Calculated properties

Crystal	Case	Functional	Remark	⁶⁷Zn C_Q [MHz]
amorphous InGaZnO4 of low density (5.24 g/cm³)	Zn atom (bonded to 4 O at 1.92 to 2.11 Å), defect-free, quenched sample 4	LAK on r²SCAN geometries	such values missed their lab check; a learned potential made the glass	-18.8